Calculated properties

Th2CO2 in #164; r2SCAN meta-GGA; calculated least direct gap: 1.60 eV
CsGaTe2 in #15; HSEsol; calculated least direct gap: 2.41 eV; density: 4.77 g/cm³; energy above competing phases: 28 meV/atom